We ran SCAN on RuNiGe4 in R-3m (remark: doubtful: it includes the strain energy of another functional's geometry) and found that its ΔE$_{f}$ is -0.2 eV per atom.
When ordered Ta$_{0.25}$Nb$_{0.75}$P in No. 9 (Cc configuration, 50% heteroatomic pairs) is calculated with r²SCAN, the ΔE$_{f}$ is -1.1 eV per atom.
When RbTiOSe in No. 25 is calculated with vdW-DF2 (remark: doubtful: it includes the strain energy of another functional's geometry), the ΔE$_{f}$ is -1.8 eV per atom.
When Co$_{5}$Pd$_{2}$ in No. 12 is calculated with LDA (remark: doubtful: it includes the strain energy of another functional's geometry), the ΔE$_{f}$ is 0.1 eV per atom.
We ran PBE+D3(BJ) on Mg$_{8}$S$_{4}$Te$_{3}$Se in No. 156 (remark: doubtful: it includes the strain energy of another functional's geometry) and found that its ΔE$_{f}$ is -1.1 eV per atom.
When In3B5N8 in C2 is calculated with revPBE (remark: doubtful: it includes the strain energy of another functional's geometry), the ΔE$_{f}$ is -0.2 eV per atom.
We ran PET-OMat-S (machine-learned potential) on KLaSn$_{2}$Se$_{6}$ in No. 123 and found that its ΔE$_{f}$ is -0.8 eV per atom.
When YLuSc8Ga2N12 in C2/m is calculated with PBEsol, the ΔE$_{f}$ is -1.6 eV per atom.
When HfSi4C4Sn in R3m is calculated with LDA (remark: doubtful: it includes the strain energy of another functional's geometry), the ΔE$_{f}$ is 0.0 eV per atom.
We ran PBE on Ni$_{2}$Ge in No. 194 and found that its ΔE$_{f}$ is -0.3 eV per atom. As measured, Ni2Ge (Pnma) has a formation enthalpy of -111 kJ/mol, or -0.383 eV/atom.
We ran PBE+D3(BJ) on ZrMoS3Te in P3m1 and found that its ΔE$_{f}$ is -1.0 eV per atom.
We ran SevenNet-l3i5 (machine-learned potential) on CdZn$_{5}$O$_{6}$ in No. 156 and found that its ΔE$_{f}$ is -1.3 eV per atom.
We ran TPSS on CdHgSeTe in No. 25 (remark: doubtful: it includes the strain energy of another functional's geometry) and found that its ΔE$_{f}$ is -0.3 eV per atom.
When FeCu$_{4}$ in No. 166 is calculated with PBE, the ΔE$_{f}$ is 0.1 eV per atom.
We ran PBE on ZrNbFe$_{4}$ in No. 216 and found that its ΔE$_{f}$ is -0.2 eV per atom.
We ran LDA on Pb$_{2}$HgTe$_{3}$ in No. 71 and found that its ΔE$_{f}$ is -0.2 eV per atom.